TiNbSnC (space group P63mc) | r²SCAN | imaginary part of the interband dielectric function at 3 eV 15 | imaginary part of the interband dielectric function at 5 eV 13
Ca2MgBiSb (space group Cmc21) | r²SCAN+rVV10 | calculated minimum direct band gap with spin-orbit coupling 0.64 eV